{"compound": "am-InGaZnO4", "system": "Ga atom (bonded to 4 O; 2.56 Å from the defect) at interstitial H (charge -1; as H on metal; nearest metals Zn at 1.6 Å, Zn at 1.8 Å, Ga at 2.6 Å, Zn at 2.7 Å and In at 3.2 Å)", "method": "r2SCAN", "remark": "such values missed their lab check; a learned potential made the glass; usually not the lowest form at this charge", "⁷¹Ga quadrupole coupling C_Q (eQV_zz/h) [MHz]": 12.2, "ηQ": 0.89}